Calculated properties

Formula  Case  Theory  Remark  Result
low-cristobalite SiO$_{2}$(101) (single-silanol coverage: 4.9 nm⁻²)  band of the Si-O stretch of OH bonded to Si (mixed with the motion of the slab's own bonds; the higher in wavenumber of 2 such; 2 modes per cell) at the reacting site before the step O-HfCl3* + HCOOH → O-HfCl2(O2CH)* + HCl (earlier: HfCl4 binds at O-H and loses Cl as HCl), 1.6 nm² cell  rev-vdW-DF2  -  average bond length for the stretching mode 1.629 Å
SiO$_{2}$/4H-SiC (polar faces)  Si atom (bonded to 4 C at 1.79 to 1.90 Å; bonded to the added C; 5.8 Å into the 4H-SiC from the interface at the Si face (0001) of 4H-SiC) at interstitial C (charge 0; spin moment 2 μB; 6.8 Å into the 4H-SiC from the interface at the Si face (0001) of 4H-SiC) in a stack  PBEsol ΔSCF on HSE06 geometries  atoms' shifts narrowly missed their lab check; one small model of the interface; the frozen core made Si's shifts 12% too large in test molecules  Si 2p initial-state shift with respect to the average binding energy in the interior of the 4H-SiC without the defect -0.19 eV; final-state shift ΔE$_{final}$(Si 2p) vs. the mean line inside defect-free 4H-SiC -0.06 eV